crystal; system; functional; remark; electrostatic potential step with 3×10¹³ electrons per cm² [mV]
AbA BcB AbA polytype of 3-layer MoS2; sites lettered from the bottom, anions in capitals, doped by two symmetric gates, carriers at 300 K, atoms held fixed, steps are vacuum above minus below, each extrapolated to the plane midway between the outermost atoms; DFT-LDA; the same calculation in r2SCAN+rVV10 missed its lab check; 0.0
SWSe/SeWS bilayer of Janus WSSe in the AbA BcB configuration; sites lettered from the bottom, anions in capitals, doped by two symmetric gates, carriers at 300 K, atoms held fixed, steps are vacuum above minus below, each extrapolated to the plane midway between the outermost atoms; rev-vdW-DF2; the same calculation in r2SCAN+rVV10 missed its lab check; -14.8